DFT results

With RPBE-D3//r²SCAN+rVV10, we obtain for SiMe3(OEt) adsorbed on α-cristobalite SiO2(101) with 2.4 OSiMe3 and 2.4 OH per nm² (not dissociated, surface concentration 0.61E14 cm-2) (remark: not checked against measurements; distant slab atoms move, so it may depend on the cell's size; one of several forms of this termination) an adsorption energy E_ads (negative = exothermic) of -0.56 eV.